Simulation summary

Formula	Space group	Theory	Result	experiment
calcite-type scandium borate	-	r2SCAN+U	density 3.44 g/cc; formation energy with respect to competing phases -18 meV per atom	density 3.47 g/cm³ (calcite, X-ray)
chalcopyrite silver aluminium telluride	-	r2SCAN	density 5.27 g/cc; formation energy with respect to competing phases -49 meV per atom; cohesive energy 3.19 eV per atom	-
Ba2IrNi	Amm2, orthorhombic	LDA	density 8.16 g/cc; formation energy with respect to competing phases 86 meV per atom; N(EF) 0.76 per eV per atom	-
HfOZr	P3m1, trigonal	r2SCAN	density 10.08 g/cc; formation energy with respect to competing phases 72 meV per atom; cohesive energy 6.85 eV per atom; N(EF) 0.24 per eV per atom	-
BeGeAs2	I-42d	r2SCAN+rVV10	density 4.90 g/cc; formation energy with respect to competing phases -65 meV per atom; cohesive energy 3.76 eV per atom	-
Ba2Sn3O8	C2/m	r2SCAN	density 5.98 g/cc; formation energy with respect to competing phases 46 meV per atom; cohesive energy 5.09 eV per atom	-
rutile palladium dioxide	-	r2SCAN	density 7.16 g/cc; formation energy with respect to competing phases 47 meV per atom; cohesive energy 3.66 eV per atom; N(EF) 0.64 per eV per atom	density 7.44 g/cm³ (rutile, powder, pycnometric)
SmRh2Pt	R-3m	r2SCAN	density 12.85 g/cc; formation energy with respect to competing phases -15 meV per atom; N(EF) 0.47 per eV per atom	-
Ca16F7N8S	P-1, triclinic	HSE06	density 2.95 g/cc; formation energy with respect to competing phases 48 meV per atom	-
AsCdGaS	R3m, rhombohedral	r2SCAN+rVV10	density 5.08 g/cc; formation energy with respect to competing phases 11 meV per atom; cohesive energy 3.23 eV per atom	-
BeNi15Si24	P3m1, trigonal	r2SCAN	density 5.07 g/cc; formation energy with respect to competing phases 41 meV per atom; cohesive energy 4.99 eV per atom; N(EF) 0.23 per eV per atom	-
Sr2Nb2O7	Cmc21	r2SCAN	density 5.15 g/cc; formation energy with respect to competing phases -9 meV per atom; cohesive energy 6.50 eV per atom	density 5.1 g/cm³ (X-ray density)